Computed values

Crystal & Symmetry & Case & observed & Functional & Remark & Result \\
\hline
BaRh2Sn & R-3m & +1.5% uniaxial strain along [0001], other dimensions held & - & r2SCAN & - & lowest zone-centre optic mode frequency (negative when imaginary) 52.93 cm-1 \\
V4GaSn & P4/mmm & keeping the V4GaGe lattice & - & vdW-DF-cx & - & electronic density of states near the Fermi level (within about 0.2 eV) 0.695 states/eV per atom \\
Ca3La3As2PS3 & Cm & - & - & HISS & - & B_0 62 GPa \\
AgNi5 & Cmmm & - & - & r2SCAN & doubtful & mean atomic volume 11.6 Å³ per atom \\
LuScAl4S8 & C2/m & - & - & HISS & - & calculated band-gap energy 0.00 eV \\
PbCl2 & P21/m & +1% (100) biaxial strain & - & HSE06 & - & lowest zone-centre optic mode frequency (negative when imaginary) 33.15 cm-1 \\
BaSm2O3 & P-3m1 & keeping the BaLa2O3 lattice & - & HSE06 & doubtful: the cell isn't fully relaxed & net magnetic moment μ 1.90 μB per atom \\
HfZrO4 & P-4m2 & +3% shear strain between [001] and [110] & - & PBEsol & - & lowest zone-centre optic mode frequency (negative when imaginary) 101.0 cm-1; mean κ_lat (T = 300 K) 3.761 W/mK; lattice thermal conductivity perpendicular to the c axis at 300 K 4.068 W/mK; κ_L along the c axis at 300 K 3.146 W/mK; Tr(κ_L)/3 at 300 K with zero isotopic mass variance 3.765 W/mK \\
Na5LiCl3Br3 & P1 & - & - & PET-OMAD-S (machine-learned potential) & - & transverse acoustic velocity v_T in polycrystalline form 1.128 km s⁻¹; elastic-constant Debye temperature T_D 122.5 K \\
VRu2Si & Fm-3m & pressurized to 7.5 GPa & - & HSE06 & not the ground state & lowest zone-centre optic mode frequency (negative when imaginary) 255.3 cm-1 \\
Nb2VMn3 & P4/mmm & - & - & GAM & - & electronic density of states near the Fermi level (within about 0.4 eV) 0.574 states/eV per atom \\
MgZnTiSnO6 & R3 & - & - & AM05 & - & mean electronic dielectric constant ε_∞ 4.779; polarization-averaged long-wavelength refractive index 2.186; optical anisotropy Δn (n_e − n_o) -0.209 \\
W3S5Te & Cm & - & - & r2SCAN+D3(BJ) & without LO-TO splitting & highest optical phonon frequency at Γ 425 cm-1 \\
AlAsO4 & Cmcm & - & AlAsO4 (alarsite, P3121): density 3.32 g/cm³ & r2SCAN & - & mass per unit volume 4.390 g/cm^3; mean nearest-neighbor separation 1.706 Å; a 5.304 Å; b-axis lattice constant 7.874 Å; lattice constant c 6.010 Å; average of the 4 shortest interatomic distances from the As site 1.690 Å \\
SrMg5 & F-43m & - & - & LDA & - & E_form -0.03 eV per atom \\
cubic double perovskite Sr2AlTaO6 & - & - & a = 7.791 Å (double perovskite) & HSE06 & - & a 7.785 Å; mass per unit volume 6.747 g/cm^3; mean nearest-neighbor separation 2.089 Å; minimum first-shell distance around Sr 2.752 Å; longest Sr–neighbour distance in the first coordination sphere 2.752 Å \\
ZrRu4Zn2Ge & P4/mmm & - & - & PBEsol & - & lowest zone-centre optic mode frequency (negative when imaginary) 98.44 cm-1; ρ_ph(300 K) in the ab plane 21.43 μΩ·cm; c-axis electron-phonon resistivity at 300 K 27.41 μΩ·cm; dimensionless electron–phonon coupling λ_el-ph 0.386; electron mean free path at 300 K 4.025 nm \\
Hf2Ti2P & P-3m1 & - & - & HSE06 & - & calculated band-gap energy 0.00 eV \\
ZnGa2Se2S2 & C2 & - & - & PBEsol & - & static k value 10.4 \\
ZrRu2Zn & P4/mmm & - & - & HSE06 & without LO-TO splitting & highest optical phonon frequency at Γ 235 cm-1 \\
Rb2Zn2OSe2 & C2/m & - & - & PBEsol & - & static k value 10.3 \\
Rb2CdSnCl6 & R-3 & - & - & PBEsol & - & E_form -1.49 eV per atom \\
Ta5NbC3 & P3m1 & - & - & r2SCAN-L & - & electronic density of states near the Fermi level (within about 0.2 eV) 0.254 states/eV per atom \\
RbCrTeS & Cm & - & - & PBEsol+SOC & - & largest atomic spin magnetic moment 3.046 μ_B; largest magnitude of the atomic orbital moment μ_L 0.007 μ_B \\